We ran transition-state theory on r2SCAN+rVV10 on the reaction Ru(EtCp)2 → C14H17Ru* + H* (by C-H scission; Ru(EtCp)2 = bis(ethylcyclopentadienyl)ruthenium) at a full inhibitor layer of diethyl sulfide (bound by Et2S → C2H5S* + C2H5*; 2.5 per nm²), less one molecule per cell, on bare Ru(0001) slab (lateral cell area 1.57 nm², under 10 Pa of gas) (remark: not checked against measurements; an unconfirmed saddle; assumes that the H is carried off; the inhibitors move aside, over an unknown barrier; with estimated vibrations) and found that its log10 of the net rate per site in s⁻¹ at 150 °C, for this reaction in the absence of competing ones is 4.2, its log10 of the net rate per site in s⁻¹ at 250 °C, for this reaction in the absence of competing ones is 4.0 and its log10 of the net rate per site in s⁻¹ at 350 °C, for this reaction in the absence of competing ones is 3.6.

We ran transition-state theory on optB88-vdW//r2SCAN+rVV10 on the reaction AlMe2(OiPr) → AlC4H10O* + CH3* (AlMe2(OiPr) = isopropoxodimethylaluminium) at a full inhibitor layer of aniline (bound by aniline → C6H6N* + ½ H2; 2.0 per nm²), less one molecule per cell, on bare W(110) slab (lateral cell area 1.48 nm², under 10 Pa of gas) (remark: not checked against measurements; from a constrained structure, not a true saddle; the product can fall back, so it assumes a further step that takes 1 s; with estimated vibrations) and found that its log10 of the net rate per site in s⁻¹ at 150 °C, for this reaction in the absence of competing ones is 3.9, its log10 of the net rate per site in s⁻¹ at 250 °C, for this reaction in the absence of competing ones is 3.3 and its log10 of the net rate per site in s⁻¹ at 350 °C, for this reaction in the absence of competing ones is 2.8.

When the reaction Hf(NEtMe)4 → Hf(NEtMe)3* + NEtMe* (with further changes of bonds, opening one of the surface's Si-O bonds; Hf(NEtMe)4 = tetrakis(ethylmethylamido)hafnium) on a-SiO2 in the dried state (surface concentration of free OH: 1.4/nm²) with Si sites that are strained and exposed (lateral cell area 1.45 nm², under 10 Pa of gas) is calculated with transition-state theory on rev-vdW-DF2//r2SCAN+rVV10 (remark: this method missed its lab check on sticking probabilities; a higher saddle may lie on the way; an upper limit; no saddle was found; one patch of a glass that a learned potential made; other bonds change too; the slab has a lower form), the log10 of the net rate per site in s⁻¹ at 150 °C, for this reaction in the absence of competing ones is 4.1, the log10 of the net rate per site in s⁻¹ at 250 °C, for this reaction in the absence of competing ones is 4.1, the log10 of the net rate per site in s⁻¹ at 350 °C, for this reaction in the absence of competing ones is 4.0 and the log10 of the net rate per site in s⁻¹ at 450 °C, for this reaction in the absence of competing ones is 4.0.

When the reaction Ru(chd)(CO)3 → Ru(chd)(CO)2* + CO* (Ru(chd)(CO)3 = tricarbonyl(1,3-cyclohexadiene)ruthenium) at a full inhibitor layer of acetic acid (bound by AcOH → C2H3O2* + ½ H2; 5.6 per nm²) on bare TiN(100) slab (lateral cell area 1.78 nm², under 10 Pa of gas) is calculated with transition-state theory on r2SCAN+rVV10 (remark: not checked against measurements; from a constrained structure, not a true saddle; its electronic state is in doubt; the final products' energy is unknown; with estimated vibrations), the log10 of the net rate per site in s⁻¹ at 150 °C, for this reaction in the absence of competing ones is -40.5, the log10 of the net rate per site in s⁻¹ at 250 °C, for this reaction in the absence of competing ones is -33.3 and the log10 of the net rate per site in s⁻¹ at 350 °C, for this reaction in the absence of competing ones is -28.4.